Calculated properties

Hg2Zn5S6Se in R3m, -0.75% biaxial strain in the (0001) plane by Stillinger-Weber (force field) -> V/N 21.4 Å³ per atom
tungsten hafnium oxide (WHf3O8) in #12, lattice parameters set to WTi3O8 values by DFT-r2SCAN -> DOS near E_F (about ±0.4 eV) 0.413 states/eV per atom
tausonite (STO) by DFT-PBE -> isotropic shear modulus μ (Hill approximation) 108.9 GPa, Young's modulus (Voigt–Reuss–Hill average) 269.4 GPa, elastic tensor component C11 314.0 GPa, elastic tensor component C12 98.66 GPa, elastic tensor component C44 109.8 GPa; vs experimental value: shear modulus 117 GPa (perovskite, isotropic aggregate), Young's modulus 267 GPa, C11 318 GPa (cubic, single crystal, 298 K), C12 102.7 GPa (cubic, single crystal, 298 K), C44 121.5 GPa (cubic, single crystal, 298 K)
NbWMo2S5Se3, 2D form, biaxial strain ε_∥ = -1% by GFN1-xTB (tight binding) -> DOS near E_F (about ±0.2 eV) 0.587 states/eV per atom, E(ε) − E(0) 1.897 meV per atom, mean in-plane 2D stress (positive = tensile) -0.975 N/m
BaCu2SnSe4 (copper barium tin selenide) in #40, -0.8% biaxial strain parallel to (100) by DFT-PBE -> maximum distance from Se to its first-shell neighbors 2.612 Å
strontium tantalum tin silicide (SrTaSn2Si2) in #38 by DFT-PBE -> V/N 23.4 Å³ per atom
vanadium molybdenum carbide (VMo3C2) in #7, +2% biaxial strain parallel to (001), zero out-of-plane strain by DFT-PBEsol -> mean nearest-neighbour (NN) spacing 2.069 Å, shortest Mo–X distance (X in the first shell) 2.087 Å, maximum distance from Mo to its first-shell neighbors 2.150 Å
MoTiSe3Te in #11 by SevenNet-0 (machine-learned potential) (remark: doubtful: it includes the strain energy of another functional's geometry) -> enthalpy of formation -0.83 eV/atom